First-principles data

At the optB88-vdW level, the (11-20) surface of TiNbCAs (P-3m1) (6.5 Å film) (remark: doubtful: it includes the strain energy of another functional's geometry) shows a surface energy of 2.40 J/m².

According to MACE-MPA-0 (machine-learned potential), the (101) surface of Ti5Ga3 (I4/mcm) (6.6 Å film) has a surface energy of 1.70 J/m².

According to HISS, the (110) surface of EuHg (Pm-3m) (13.4 Å film) (remark: doubtful: it includes the strain energy of another functional's geometry) has a surface energy of 0.57 J/m².

At the r2SCAN level, the (010) surface of Pd2Au3Sn2 (C2/m) (8.7 Å film) shows a surface energy of 0.98 J/m².

At the vdW-DF2 level, the (10-11) surface of hcp Ni (P63/mmc) (5.6 Å film) shows a surface energy of 1.88 J/m². When Ni (Fm-3m) is measured, the mean surface energy is 1.81 J/m² (at the melting point).

According to OFR2, ZrTiO₄(100) surface (#113) (9.4 Å film) (remark: doubtful: it includes the strain energy of another functional's geometry) has a surface energy of 1.04 J/m².

According to PBEsol, Ti₄Ir₃(010) surface (#2) (11.5 Å film) has a surface energy of 2.21 J/m².

At the SevenNet-l3i5 (machine-learned potential) level, Nb₂O₃(001) surface (#15) (9.2 Å film) shows a surface energy of 1.28 J/m².

According to PBEsol, CePtZn(001) surface (#62) (7.9 Å film) has a surface energy of 1.51 J/m².

At the MACE-MPA-0 (machine-learned potential) level, the (110) surface of Hf5Zn (P4/mmm) (8.9 Å film) shows a surface energy of 1.60 J/m².

At the SCAN+rVV10 level, the (110) surface of Y2CoZn (Fm-3m) (12.0 Å film) (remark: doubtful: it includes the strain energy of another functional's geometry) shows a surface energy of 1.37 J/m².

According to r2SCAN+D3(BJ)-ATM+SOC, the (110) surface of Hf2NbCN2 (I4mm) (6.7 Å film) (remark: doubtful: it includes the strain energy of another functional's geometry) has a surface energy of 1.87 J/m².

At the HSE06 level, WIr₅Al₄(110) surface (#123) (8.2 Å film) (remark: doubtful: it includes the strain energy of another functional's geometry) shows a surface energy of 2.63 J/m².

According to r2SCAN, the (001) surface of TiCu4 (Pnma) (12.8 Å film) has a surface energy of 2.06 J/m².

At the HSE12s level, Co₂Pt₂Ni₃(100) surface (#12) (4.0 Å film) (remark: doubtful: it includes the strain energy of another functional's geometry) shows a surface energy of 1.52 J/m².

At the EAM (force field) level, Ni₃Al(001) surface (#59) (4.3 Å film) shows a surface energy of 2.14 J/m².